First-principles data

A Zn atom (neighbours O at 1.95, 1.97, 1.98 and 2.00 Å; nearest metal Zn at 2.72 Å; 4.87 Å from the defect) at an O vacancy holding one H (charge 0; as H on metal; the missing O was bonded to 2 Ga and 2 Zn; nearest metals Ga at 1.8 Å, Ga at 1.8 Å, Zn at 2.3 Å, Zn at 2.3 Å and Zn at 3.5 Å) in amorphous Ga-Zn oxide (Ga:Zn = 1:1) was studied in HSE06 on r2SCAN geometries (remark: not checked against measurements; a learned potential made the glass; the isotropic part lacks core polarization; this form is never the stable one in HSE06), where its isotropic value of the ⁶⁷Zn hyperfine A tensor equals 15.3 MHz, its smallest-magnitude principal value of the ⁶⁷Zn hyperfine tensor equals 14.6 MHz, its principal ⁶⁷Zn hyperfine coupling constant of intermediate magnitude equals 14.8 MHz and its principal ⁶⁷Zn hyperfine coupling constant of largest magnitude equals 16.4 MHz.
Within HSE06 on r2SCAN geometries, a Zn atom (neighbours O at 1.91, 1.93, 2.00 and 2.02 Å; nearest metal Ga at 2.75 Å; 4.55 Å from the defect) at an O vacancy (charge +1; the missing O was bonded to 2 In and 1 Ga; nearest metals Ga at 1.8 Å, In at 2.1 Å, Zn at 3.3 Å, In at 3.5 Å and In at 3.7 Å) in reduced-density amorphous InGaZnO<sub>4</sub> (ρ = 4.75 g cm⁻³) (remark: not checked against measurements; a learned potential made the glass; the isotropic part lacks core polarization; this form is never the stable one in HSE06) is found to have an isotropic value of the ⁶⁷Zn hyperfine A tensor of 16.0 MHz, a smallest-magnitude principal value of the ⁶⁷Zn hyperfine tensor of 14.6 MHz, a principal ⁶⁷Zn hyperfine coupling constant of intermediate magnitude of 15.5 MHz and a principal ⁶⁷Zn hyperfine coupling constant of largest magnitude of 18.0 MHz.
A Zn atom (neighbours O at 1.91, 1.97, 1.97 and 2.06 Å; H at 1.80 Å; nearest metal Ga at 2.93 Å; 1.8 Å from the defect) at interstitial H (charge 0; as H on metal; nearest metals Zn at 1.8 Å, Zn at 1.9 Å, In at 2.0 Å, Zn at 2.4 Å and Ga at 3.2 Å) in amorphous multicomponent oxide with In, Ga and Zn cations in a mole ratio of 2:1:1 was studied in HSE06 on r2SCAN geometries (remark: a learned potential made the glass; the isotropic part lacks core polarization; this form is never the stable one in HSE06), where its isotropic value of the ⁶⁷Zn hyperfine A tensor equals -30.5 MHz, its smallest-magnitude principal value of the ⁶⁷Zn hyperfine tensor equals -17.6 MHz, its principal ⁶⁷Zn hyperfine coupling constant of intermediate magnitude equals -33.1 MHz and its principal ⁶⁷Zn hyperfine coupling constant of largest magnitude equals -40.7 MHz.
Within r²SCAN, a Zn atom (neighbours O at 1.92, 1.93, 1.94 and 2.28 Å; nearest metal Ga at 2.72 Å; 2.33 Å from the defect) at an O vacancy (charge +1; the missing O was bonded to 1 Ga and 2 Zn; nearest metals Ga at 1.7 Å, Zn at 2.0 Å, Zn at 2.3 Å, Ga at 3.2 Å and Ga at 3.5 Å) in amorphous Ga-Zn-O with Ga:Zn = 1:2 (remark: not checked against measurements; a learned potential made the glass; the isotropic part lacks core polarization; this form is never the stable one in HSE06) is found to have an isotropic value of the ⁶⁷Zn hyperfine A tensor of -6.5 MHz, a smallest-magnitude principal value of the ⁶⁷Zn hyperfine tensor of -4.2 MHz, a principal ⁶⁷Zn hyperfine coupling constant of intermediate magnitude of -6.7 MHz and a principal ⁶⁷Zn hyperfine coupling constant of largest magnitude of -8.7 MHz.
Within LAK on r2SCAN geometries, a Zn atom (neighbours O at 1.91, 1.92 and 1.95 Å; nearest metal Zn at 2.69 Å; 2.02 Å from the defect) at an O vacancy (charge +1; the missing O was bonded to 1 In and 4 Zn; nearest metals Zn at 2.0 Å, Zn at 2.0 Å, Zn at 2.0 Å, In at 2.5 Å and Zn at 2.7 Å) in amorphous In-Zn-O with In:Zn = 1:5 (remark: not checked against measurements; a learned potential made the glass; it may ionize in a larger cell; the isotropic part lacks core polarization; this form is never the stable one in HSE06) is found to have an isotropic value of the ⁶⁷Zn hyperfine A tensor of 112 MHz, a smallest-magnitude principal value of the ⁶⁷Zn hyperfine tensor of 103 MHz, a principal ⁶⁷Zn hyperfine coupling constant of intermediate magnitude of 105 MHz and a principal ⁶⁷Zn hyperfine coupling constant of largest magnitude of 128 MHz.
Within HSE06 on r2SCAN geometries, a Zn atom (neighbours O at 1.91, 1.94, 1.96 and 2.04 Å; nearest metal Zn at 3.13 Å; 2.82 Å from the defect) at an O vacancy holding two H (charge +1; as two H on metals; the missing O was bonded to 2 Ga and 1 Zn; nearest metals Ga at 1.7 Å, Zn at 1.8 Å, Ga at 2.9 Å, Zn at 3.5 Å and Zn at 3.5 Å) in amorphous Ga-Zn-O with Ga:Zn = 1:5 (remark: a learned potential made the glass; the isotropic part lacks core polarization; this form is never the stable one in HSE06) is found to have an isotropic value of the ⁶⁷Zn hyperfine A tensor of -5.1 MHz, a smallest-magnitude principal value of the ⁶⁷Zn hyperfine tensor of -5.0 MHz, a principal ⁶⁷Zn hyperfine coupling constant of intermediate magnitude of -5.0 MHz and a principal ⁶⁷Zn hyperfine coupling constant of largest magnitude of -5.2 MHz.
Within LAK on r2SCAN geometries, a Zn atom (neighbours O at 1.97, 2.00 and 2.07 Å; nearest metal Zn at 2.86 Å; 1.85 Å from the defect) at an O vacancy (charge +1; the missing O was bonded to 4 Zn; nearest metals Zn at 1.8 Å, Zn at 1.8 Å, Zn at 1.9 Å, Zn at 2.1 Å and Ga at 3.4 Å) in amorphous multicomponent oxide with In, Ga and Zn cations in a mole ratio of 5:1:6 (remark: not checked against measurements; a learned potential made the glass; it may ionize in a larger cell; the isotropic part lacks core polarization; this form is never the stable one in HSE06) is found to have an isotropic value of the ⁶⁷Zn hyperfine A tensor of 80.0 MHz, a smallest-magnitude principal value of the ⁶⁷Zn hyperfine tensor of 73.0 MHz, a principal ⁶⁷Zn hyperfine coupling constant of intermediate magnitude of 76.0 MHz and a principal ⁶⁷Zn hyperfine coupling constant of largest magnitude of 90.0 MHz.
Within r²SCAN, a Zn atom (neighbours O at 1.93, 1.97 and 2.01 Å; nearest metal Zn at 2.78 Å; 1.67 Å from the defect) with the most spin in its sphere at an O vacancy (charge +1; the missing O was bonded to 1 In and 2 Zn; nearest metals Zn at 1.7 Å, Zn at 1.9 Å, In at 2.1 Å, Zn at 3.4 Å and Zn at 3.5 Å) in amorphous In-Zn oxide (In:Zn = 1:1) (remark: not checked against measurements; a learned potential made the glass; the isotropic part lacks core polarization; this form is never the stable one in HSE06) is found to have an isotropic value of the ⁶⁷Zn hyperfine A tensor of 228 MHz, a smallest-magnitude principal value of the ⁶⁷Zn hyperfine tensor of 217 MHz, a principal ⁶⁷Zn hyperfine coupling constant of intermediate magnitude of 219 MHz and a principal ⁶⁷Zn hyperfine coupling constant of largest magnitude of 246 MHz.
A Zn atom (neighbours O at 1.94, 2.00, 2.11, 2.28 and 2.41 Å; nearest metal Ga at 2.93 Å; 4.37 Å from the defect) at an O vacancy (charge +1; the missing O was bonded to 2 Ga and 1 Zn; nearest metals Ga at 1.8 Å, Zn at 2.2 Å, Ga at 2.3 Å, Zn at 3.1 Å and Ga at 3.1 Å) in amorphous In-Ga-Zn oxide (In:Ga:Zn = 1:3:6) was studied in LAK on r2SCAN geometries (remark: not checked against measurements; a learned potential made the glass; it may ionize in a larger cell; the isotropic part lacks core polarization; this form is never the stable one in HSE06), where its isotropic value of the ⁶⁷Zn hyperfine A tensor equals 16.1 MHz, its smallest-magnitude principal value of the ⁶⁷Zn hyperfine tensor equals 15.8 MHz, its principal ⁶⁷Zn hyperfine coupling constant of intermediate magnitude equals 16.2 MHz and its principal ⁶⁷Zn hyperfine coupling constant of largest magnitude equals 16.4 MHz.
A Zn atom (neighbours O at 1.84, 1.85 and 2.01 Å; nearest metal In at 2.95 Å; 2.48 Å from the defect) at an O vacancy (charge +1; the missing O was bonded to 1 In, 1 Ga and 2 Zn; nearest metals In at 1.6 Å, Zn at 2.3 Å, Zn at 2.5 Å, Ga at 2.7 Å and Zn at 3.5 Å) in amorphous multicomponent oxide with In, Ga and Zn cations in a mole ratio of 1:1:2 was studied in LAK on r2SCAN geometries (remark: not checked against measurements; a learned potential made the glass; the isotropic part lacks core polarization; this form is never the stable one in HSE06), where its isotropic value of the ⁶⁷Zn hyperfine A tensor equals -29.9 MHz, its smallest-magnitude principal value of the ⁶⁷Zn hyperfine tensor equals -22.0 MHz, its principal ⁶⁷Zn hyperfine coupling constant of intermediate magnitude equals -29.7 MHz and its principal ⁶⁷Zn hyperfine coupling constant of largest magnitude equals -38.0 MHz.
Within LAK on r2SCAN geometries, a Zn atom (neighbours O at 1.90, 2.01, 2.01 and 2.07 Å; nearest metal Zn at 2.96 Å; 4.96 Å from the defect) at an O vacancy (charge +1; the missing O was bonded to 2 In and 2 Zn; nearest metals Zn at 2.0 Å, In at 2.1 Å, In at 2.4 Å, Zn at 2.8 Å and In at 3.4 Å) in amorphous multicomponent oxide with In, Ga and Zn cations in a mole ratio of 2:1:3 (remark: not checked against measurements; a learned potential made the glass; it may ionize in a larger cell; the isotropic part lacks core polarization; this form is never the stable one in HSE06) is found to have an isotropic value of the ⁶⁷Zn hyperfine A tensor of 22.4 MHz, a smallest-magnitude principal value of the ⁶⁷Zn hyperfine tensor of 21.6 MHz, a principal ⁶⁷Zn hyperfine coupling constant of intermediate magnitude of 21.7 MHz and a principal ⁶⁷Zn hyperfine coupling constant of largest magnitude of 23.8 MHz.
Within HSE06 on r2SCAN geometries, a Zn atom (neighbours O at 1.92, 1.94 and 1.96 Å; H at 1.63 Å; nearest metal Zn at 2.85 Å; 1.63 Å from the defect) at interstitial H (charge 0; as H on metal; nearest metals Zn at 1.6 Å, Zn at 1.7 Å, Zn at 2.8 Å, In at 2.9 Å and Zn at 3.4 Å) in amorphous In-Zn oxide (In:Zn = 1:3) (remark: a learned potential made the glass; the structure isn't a minimum in HSE06; the isotropic part lacks core polarization; this form is never the stable one in HSE06) is found to have an isotropic value of the ⁶⁷Zn hyperfine A tensor of -91.0 MHz, a smallest-magnitude principal value of the ⁶⁷Zn hyperfine tensor of -76.0 MHz, a principal ⁶⁷Zn hyperfine coupling constant of intermediate magnitude of -80.0 MHz and a principal ⁶⁷Zn hyperfine coupling constant of largest magnitude of -115 MHz.
A Zn atom (neighbours O at 1.98, 1.98 and 1.99 Å; nearest metal Ga at 2.90 Å; 1.92 Å from the defect) at an O vacancy holding one H (charge 0; as H on metal; the missing O was bonded to 1 Ga and 2 Zn; nearest metals Ga at 1.8 Å, Zn at 1.9 Å, Zn at 2.1 Å, Zn at 3.2 Å and Zn at 3.2 Å) in amorphous multicomponent oxide with In, Ga and Zn cations in a mole ratio of 1:1:4 was studied in HSE06 on r2SCAN geometries (remark: not checked against measurements; a learned potential made the glass; the isotropic part lacks core polarization; this form is never the stable one in HSE06), where its isotropic value of the ⁶⁷Zn hyperfine A tensor equals 113 MHz, its smallest-magnitude principal value of the ⁶⁷Zn hyperfine tensor equals 105 MHz, its principal ⁶⁷Zn hyperfine coupling constant of intermediate magnitude equals 107 MHz and its principal ⁶⁷Zn hyperfine coupling constant of largest magnitude equals 126 MHz.
A Zn atom (neighbours O at 1.96, 1.98, 1.98, 2.02 and 2.36 Å; nearest metal Ga at 3.07 Å; 2.06 Å from the defect) at an O vacancy holding one H (charge 0; as H on metal; the missing O was bonded to 2 Ga and 1 Zn; nearest metals Ga at 1.6 Å, Ga at 1.8 Å, Zn at 2.1 Å, Ga at 3.2 Å and Ga at 3.3 Å) in amorphous Ga-Zn-O with Ga:Zn = 2:1 was studied in r²SCAN (remark: not checked against measurements; a learned potential made the glass; the isotropic part lacks core polarization; this form is never the stable one in HSE06), where its isotropic value of the ⁶⁷Zn hyperfine A tensor equals -5.1 MHz, its smallest-magnitude principal value of the ⁶⁷Zn hyperfine tensor equals -4.7 MHz, its principal ⁶⁷Zn hyperfine coupling constant of intermediate magnitude equals -5.2 MHz and its principal ⁶⁷Zn hyperfine coupling constant of largest magnitude equals -5.4 MHz.